Simulation summary

## ordered Ga0.5Al0.5P (P-4m2)
r²SCAN with HSE06 band edges results
p-type doping limit above the VBM: -0.27 eV
E_C − E_F at the n-type dopability limit: -0.53 eV

## wurtzite AlSb (P63mc)
r²SCAN+rVV10 with HSE06 band edges results
p-type doping limit above the VBM: -0.72 eV
E_C − E_F at the n-type dopability limit: -0.02 eV

## LaTa3O9 (Pnma)
r²SCAN with HSE06 band edges results
p-type doping limit above the VBM: 1.62 eV
E_C − E_F at the n-type dopability limit: -0.02 eV

## pyrite-type RuS2 (Pa-3)
r²SCAN with HSE06 band edges results
p-type doping limit above the VBM: -0.37 eV
E_C − E_F at the n-type dopability limit: -1.41 eV

## AgCu2AsS4 (I-42m)
r²SCAN with HSE06 band edges results
remark: only lower bounds
p-type doping limit above the VBM: -0.72 eV
E_C − E_F at the n-type dopability limit: 0.59 eV

## HfS2 (Fd-3m)
r²SCAN with HSE06 band edges results
p-type doping limit above the VBM: 0.53 eV
E_C − E_F at the n-type dopability limit: -1.21 eV

## beta-AgBiSe2
r²SCAN with HSE06 band edges results
p-type doping limit above the VBM: 0.02 eV
E_C − E_F at the n-type dopability limit: 0.32 eV

## monoclinic BiScO3
r²SCAN with HSE06 band edges results
p-type doping limit above the VBM: 1.25 eV

## Be2SnSiAs4 (I-4)
r²SCAN with HSE06 band edges results
p-type doping limit above the VBM: -0.39 eV
E_C − E_F at the n-type dopability limit: 0.10 eV

## AgAuF4 (I4/mcm)
r²SCAN with HSE06 band edges results
remark: only lower bounds
p-type doping limit above the VBM: -1.19 eV
E_C − E_F at the n-type dopability limit: 0.54 eV

## Sr2ScGaS5 (Cmc21)
r²SCAN with HSE06 band edges results
remark: only lower bounds
p-type doping limit above the VBM: 0.02 eV
E_C − E_F at the n-type dopability limit: 0.07 eV

## Nb3Sb2Te5 (I-43m)
r²SCAN with HSE06 band edges results
p-type doping limit above the VBM: 0.40 eV
E_C − E_F at the n-type dopability limit: 0.57 eV

## YCoO3 (Pnma)
r²SCAN with HSE06 band edges results
remark: only lower bounds
p-type doping limit above the VBM: 0.10 eV
E_C − E_F at the n-type dopability limit: 0.44 eV

## PoO2 (Fm-3m)
r²SCAN with HSE06 band edges results
p-type doping limit above the VBM: 1.25 eV
E_C − E_F at the n-type dopability limit: 0.56 eV

## SrGeTeO6 (P312)
r²SCAN with HSE06 band edges results
remark: only lower bounds
p-type doping limit above the VBM: 1.77 eV

## SrGaAlS4 (P4/nbm)
r²SCAN with HSE06 band edges results
remark: only lower bounds
p-type doping limit above the VBM: 0.58 eV
E_C − E_F at the n-type dopability limit: 0.27 eV

## SnGeS3 (P21/c)
r²SCAN+rVV10 with HSE06 band edges results
p-type doping limit above the VBM: 0.25 eV
E_C − E_F at the n-type dopability limit: 0.92 eV

## Cu2ZnSiTeS3 (Cm)
r²SCAN with HSE06 band edges results
p-type doping limit above the VBM: 0.04 eV
E_C − E_F at the n-type dopability limit: 1.18 eV

## ordered ZnSiAs1.5P0.5 (C2)
r²SCAN with HSE06 band edges results
p-type doping limit above the VBM: -0.29 eV
E_C − E_F at the n-type dopability limit: 0.34 eV

## CuAlBr4 (P-42c)
r²SCAN+rVV10 with HSE06 band edges results
p-type doping limit above the VBM: -0.08 eV
E_C − E_F at the n-type dopability limit: 2.49 eV

## ordered Sb2Se0.75S2.25 (P-1)
r²SCAN+rVV10 with HSE06 band edges results
p-type doping limit above the VBM: 0.20 eV
E_C − E_F at the n-type dopability limit: 0.41 eV

## La3Cu3Sb4 (I-43d)
r²SCAN with HSE06 band edges results
remark: only lower bounds
p-type doping limit above the VBM: -0.59 eV
E_C − E_F at the n-type dopability limit: 0.06 eV